First-principles data

Crystal, Space group, Theory, Modulus of elasticity in shear [GPa], Tensile modulus [GPa], Negative ratio of transverse to axial strain, Crystal density [g/cc], Bulk modulus of elasticity [GPa], Universal anisotropy index A^U
MnVTe3, P21/m, r²SCAN+rVV10, 24.8, 63.2, 0.28, 6.42, 46.8, 0.29